Q: What does r2SCAN give for V₁₇S₃₂ (vanadium sulfide) [P3̄m1, trigonal] (remark: the magnetic order is undecided)?
A: The net magnetization is 0.4 μ_B/atom.